Computed values

Formula & Symmetry & Case & Method & Remark & Magnetization M [μ_B/atom] \\
\hline
RuTi$_2$ & P$\bar{3}$m1, no. 164 & - & rVV10 & - & 0.27 \\
PuSi$_3$ & Pm$\bar{3}$m, no. 221 & - & PBEsol+SOC & not the ground state; doubtful & 0.78 \\
Ti3CrCN & Amm2 & spins up-up-down & r2SCAN & - & 0.05 \\
AlCoIrTi & F$\bar{4}$3m, no. 216 & - & optPBE-vdW & - & 0.25 \\